Calculations on the etch step (*Si)2(*SiCl)SiCl + H2O(g) → (*Si)2SiCl(OH) + *SiHCl (H2O breaking the Si-Si dimer bond) on Si(100)-(2×1), with one Cl on each dimer atom (1.18 nm² cell) with HSE06-D3(BJ)//r²SCAN+rVV10 with a ωB97M-V cluster correction (remark: not checked against measurements) yield a binding energy of the reactant to the surface (negative if bound) of -0.13 eV and an energy of the product state with respect to the non-interacting reactants of -0.32 eV.
With RPBE//r²SCAN+rVV10, we obtain for the reaction O-SiMe3* + TiCl4 → O-TiCl3* + SiMe3Cl (inhibitor's displacement; following O-H* + SiMe3(NMe2) → O-SiMe3* + HNMe2; the grafted Si is bonded to one O of the surface) on OH-terminated α-Al2O3(0001) with a bridging-OH coverage of 15.3 per nm² (slab model with a 1.37 nm² lateral cell) (remark: not checked against measurements) a binding energy before reaction (negative if bound) of 0.29 eV and a reaction energy at the most stable site found, from separated reactants to separated products of -1.09 eV.
With ωB97M-V//r²SCAN+rVV10, we obtain for the reaction PH3(g) → PH2* + H* (dissociative adsorption; PH2 goes to the Si atom and H to the Ge atom) at the two atoms of one dimer (bare Si and bare Ge) on otherwise H-passivated Si(001)-2×1 surface (slab model with a 2.36 nm² lateral cell) (remark: not checked against measurements) a binding energy before reaction (negative if bound) of -1.16 eV and an overall reaction energy, from the separated reactants to the product of -2.20 eV.
With HSE06-D3(BJ)//r²SCAN+rVV10 with a ωB97M-V cluster correction, we obtain for the etch step (*O)3SiF + COF2(g) → (*O)2SiF2 + *OCOF (COF2 breaking the Si-O back bond) on amorphous SiO2 with a surface OH concentration of 4.1 × 10¹⁴ cm⁻² (Si site with initial bond lengths Si-F 1.58 Å and Si-O 1.60, 1.61, 1.63 Å, breaking the 1.63 Å bond, 1.45 nm² cell) (remark: not checked against measurements; one patch of a glass that a learned potential made; one site of one small amorphous model; the reference surface relaxed to a lower form; the surface is metastable, as it has a lower form) a binding energy of the reactant to the surface (negative if bound) of -0.42 eV and an energy of the product state with respect to the non-interacting reactants of -1.67 eV.
Calculations on the etch step (*Ge)2GeBr2 + HBr(g) → (*Ge)GeBr3 + *GeH (HBr breaking the Ge-Ge back bond; once the site has reacted with 1 Br2) on Br/Ge(100)-(2×1) with Br-Ge-Ge-Br dimers (simulation box with 1.28 nm² in-plane area) with RPBE//r²SCAN+rVV10 (remark: not checked against measurements; includes the strain of a crowded layer; one ligand starts as a bridge to another atom) yield a binding energy of the reactant to the surface (negative if bound) of 0.02 eV and a ΔE_rxn (separated reactants → product, best site found) of 1.43 eV.
With rev-vdW-DF2//r²SCAN+rVV10, we obtain for the etch step (*N)2(*NH)SiF + HF(g) → (*N)2SiF2···*NH2 (HF adding across the Si-N back bond (to *NH); biaxially strained by +2%) on NH2/NH-terminated β-Si3N4(0001) (6.0 NH2/nm², 6.0 NH/nm²) (simulation box with 1.56 nm² in-plane area) (remark: not checked against measurements) a binding energy of the reactant to the surface (negative if bound) of -0.47 eV, an energy of the product state with respect to the non-interacting reactants of 0.15 eV and a ΔE_rxn (separated reactants → product, best site found) of 0.07 eV.